Computed values

| compound | symmetry | case | functional | conduction band minimum below the vacuum level [eV] |
|---|---|---|---|---|
| orthorhombic perovskite SrPbO3 | - | (100) surface, 2 O termination above SrO, from the bulk band edges | DFT-HSE06 | 5.8 |
| CdZnSi2As4 | I-4 | (001) surface, ending in half a plane of As over ZnSi, from the bulk band edges | DFT-r2SCAN | 4.2 |